Simulation summary

DFT (r2SCAN) run on monoclinic Ni2Y2Zr3 (C2/m, No. 12) finished: ΔEf = -0.20 eV/atom
DFT (r2SCAN) run on tetragonal As2MnRbRu (I-4m2, No. 119) finished: ΔEf = -0.51 eV/atom
r²SCAN+rVV10 run on C13H10Ag3As2NO5 (P-1) finished: ΔEf = -0.17 eV/atom
DFT (r2SCAN) run on Cr2Ni5Rh5 (C2/m) finished: ΔEf = 0.00 eV/atom
DFT (r2SCAN) run on Sr2Ca2Ni3C5 (C2/m) finished: ΔEf = -0.20 eV/atom
DFT (r2SCAN) run on hexagonal Al2B6Mg (P6/mmm, No. 191) finished: ΔEf = -0.14 eV/atom
DFT (r2SCAN) run on tetragonal Co9NiV2 (P4/mmm, No. 123) finished: ΔEf = 0.00 eV/atom
r²SCAN+rVV10 run on rhombohedral Ag2AsCl6K (R3, No. 146) finished: ΔEf = -1.03 eV/atom
r²SCAN+U run on triclinic O24P6Ta3V (P1, No. 1) finished: ΔEf = -2.77 eV/atom
r²SCAN+rVV10 run on Tl2Cu2ThSe4 (C2/m) finished: ΔEf = -0.92 eV/atom
r²SCAN+rVV10 run on monoclinic Ca5Sb2 (C2/c, No. 15) finished: ΔEf = -0.83 eV/atom
r²SCAN+rVV10 run on Cs2TlBiBr6 (P21/c) finished: ΔEf = -1.38 eV/atom